Simulation summary

Formula & Symmetry & Case & Theory & Remark & Result \\
\hline
wurtzite gallium mononitride & - & F atom occupying a N lattice site paired with an Al atom occupying a Ga lattice site (F(N)–Al(Ga)), charge 0, atom: Al with 1 F at 1.75 Å and 3 N at 1.85 to 1.86 Å, part of the defect & r2SCAN meta-GGA & - & Bader charge of Al (ground state) 2.43 e \\
Σ13 (320)[001] symmetric tilt grain boundary in fcc Cu & - & mode I loading normal to the GB, 0 K, lateral lattice clamped, bicrystal with 50 sites, narrowest span 3.6 Å, interboundary distance 13 Å, 450 eV cutoff & DFT (PBEsol) & not checked against measurements; usually a few % past an instability & ideal tensile strength (the highest normal stress) 20.0 GPa \\
fluorine-terminated m-HfO2(-111) with a F surface density of 18.3 nm⁻² & - & reaction Hf* + 4 F* + 2 iPrOH(g) → Hf vacancy + HfF2(OiPr)2(g) + 2 HF(g) at a top Hf atom (originally bonded to 6 F; already out on the surface, 6.3 Å from its lattice site), on a reconstructed surface, cell area 1.31 nm² & RPBE//r2SCAN+rVV10 & r2SCAN+rVV10 missed its lab check on which materials etch; the surface has many rebuilt forms, and lower ones may exist; the surface is metastable, as it has a lower form & overall reaction energy per atom removed 1.84 eV \\
amorphous InGaZnO4 of low density (4.75 g/cm³) & - & O atom (bonded to 2 In and 1 Zn; 1.97 Å from the defect) at an O vacancy (charge +2; the missing O was bonded to 3 In and 1 Ga; nearest metals In at 2.0 Å, In at 2.2 Å, Ga at 2.4 Å, In at 2.8 Å and Zn at 3.6 Å) & r2SCAN meta-GGA & such values missed their lab check; a learned potential made the glass; includes a lasting rearrangement of the glass & quadrupole coupling C_Q of ¹⁷O 4.65 MHz; field-gradient asymmetry η 0.21 \\
OH adsorbate on NH2/NH-terminated β-Si3N4(10-10) (4.5 NH2 nm⁻², 4.5 NH nm⁻²) & - & molecular adsorbate, areal density 0.76 nm⁻² & r2SCAN+rVV10 & at best metastable, as a reacted form is lower in r2SCAN+rVV10; a bond of the surface opens & shortest bond from adsorbate O to surface Si 1.64 Å; shortest hydrogen bond (O-H···N, from the adsorbate's H to the acceptor) 1.67 Å; largest change in O-H bond length on adsorption 0.026 Å \\
aqueous acid attack by H3O⁺ on cluster-modeled Ga2O3 (GaF2(H2O)-OGa(OH)2(H2O)) with hydrolytic Ga-O bond rupture & - & hydrolytic pathway, 1 M etchant, 3 added explicit waters & ωB97M-V/C-PCM//B3LYP-D4 & this method missed its lab check; the change with temperature is unreliable; the metal has fewer neighbors than in many solids, so may react far more easily than its film; the metal may hold too few waters; ωB97M-V's barriers on metals are below measured ones; forms with a further bridge, which can be much lower, were left out & log10 of the Eyring rate per bond in s⁻¹ (80 °C, 1 mol/L of etchant) 4.1; log10 of the Eyring rate per bond in s⁻¹ (160 °C, 1 mol/L of etchant) 5.5 \\
Mo(CO)6 adsorbed on Si-terminated tetragonal MoSi2(112) precovered with 4.8 CH3 per nm² & - & 1.65 nm² cell & optB88-vdW//rev-vdW-DF2 & the same calculation in rev-vdW-DF2 missed its lab check on clean surfaces; an adsorbed state may be short-lived; it binds differently on the clean surface & change in adsorption energy from the clean surface (positive if weaker) 0.15 eV \\
α-cristobalite SiO2(101) with 4.9 single silanols per nm² & - & C atom (in C11H24N3Zr; bonded to 3 H and N; one of 6 alike) of reacted ZrCp(NMe2)3 (turned into C11H24N3Zr (with H from the slab, on O)), coverage 0.61 per nm² & HSE06 ΔSCF on r2SCAN+rVV10 geometries & not checked against measurements; other products may be lower & core-level C 1s binding-energy shift (relative to C bonded to 3 H and N in gaseous ZrCp(NMe2)3) 0.32 eV \\
InGaZnO4 (R3m) containing 1.4×10²¹ cm⁻³ of Ce_Zn defects (11.1% of Zn sites) & - & crystalline, Ga and Zn in distinct layers, ordered neutral dopants, lattice constants fixed at pristine r2SCAN values, SOC neglected & r2SCAN meta-GGA & the same calculation in HSE06 missed its lab check & theoretical change in the band gap on doping (between the host-like band edges) 0.216 eV \\
CH2OH coadsorbed with EtCp on Mo(110) (EtCp preadsorbed at 2.3 nm⁻²) & - & in-plane cell area 1.75 nm² & rev-vdW-DF2 & this method missed its lab check on clean surfaces & formation energy (against CH4(g), H2O(g) and H2(g)) 0.81 eV \\
ferroelectric orthorhombic (Pca2_1) Hf0.5Zr0.5O2(001) sandwiched between RuAl(110) electrodes under short-circuit conditions & - & 8 cation planes thick, ordered alloy, CsCl-type RuAl strained to fit the film, abrupt single-domain model, polarization counted from cubic fluorite, with 1/2 O added and 1/2 H added for each outermost cation at its top interface, polarized toward the top interface & PBEsol with a finer k-mesh on r2SCAN+rVV10 geometries & not checked against measurements; includes any change in the interface's reconstruction & energy change from the stoichiometric interface (relative to O2 and H2 at 0 K, uncorrected) -4.26 eV per OH added \\
cubic ScAl & #221 & freestanding 1.91-nm-thick (110)-oriented thin film, 8-layer slab & PBEsol on rescaled r2SCAN geometries & - & density of states at the Fermi level 0.537 states/(eV atom) \\
single Cu adatom at a triangular-microfacet step edge (B step) on the (0001) face of Mg & - & - & transition-state theory on PBEsol with r2SCAN+rVV10's prefactor & the same calculation in r2SCAN+rVV10 missed its lab check on barriers; the adatom is metastable, as it's lower once it enters or rearranges the surface & rate per path of hopping along the step's foot (25 °C) 8.9e+07 s⁻¹; rate per path of hopping along the step's foot (100 °C) 6.8e+08 s⁻¹; rate per path of hopping along the step's foot (250 °C) 6.9e+09 s⁻¹; rate per path of hopping along the step's foot (400 °C) 2.5e+10 s⁻¹ \\
hydroxylated m-HfO2(001) slab with 7.6 bridge-bonded OH per nm² of surface & - & Hf atom (in Cl2HHfO; bonded to O and 2 Cl, and to 3 O of the surface) of the adsorbed product of the step O-HfCl3* + H2O → O-HfCl2(OH)* + HCl (earlier: HfCl4 binds at O-H and loses Cl as HCl), adsorbed at a surface density of 0.95 × 10¹⁴ per cm² & PBEsol ΔSCF on r2SCAN+rVV10 geometries & not checked against measurements; the product may have lower forms; less sure for a transition metal in a compound & core-level Hf 4f7/2 binding-energy shift (relative to Hf bonded to 4 Cl in gaseous HfCl4) -2.43 eV \\
cubic ruthenium monosilicide & #221 & under uniaxial tension along [221], all other stress components relaxed & r2SCAN meta-GGA & past the first instability in r2SCAN & lowest phonon frequency (over a small supercell's wavevectors without the translations, negative if imaginary, at 7.5% tensile strain) -0.83 THz; lowest phonon frequency (over a small supercell's wavevectors without the translations, negative if imaginary, at 10% tensile strain) -3.03 THz; lowest phonon frequency (over a small supercell's wavevectors without the translations, negative if imaginary, at 15% tensile strain) -4.34 THz \\
transition state of the gas-phase protolysis MoCp2Cl2 + HI → MoCpCl2I + CpH & - & step 1 of 2 along the triplet reaction coordinate & ωB97X-D3(BJ) & - & Mo-C distance (bond that the reaction breaks) 2.25 Å; Mo-C Mayer bond order (bond that the reaction breaks) 1.71; H-I distance (bond that the reaction breaks) 1.92 Å; H-I Mayer bond order (bond that the reaction breaks) 0.57; Mo-I distance (bond that the reaction forms) 4.85 Å; Mo-I Mayer bond order (bond that the reaction forms) 0.04 \\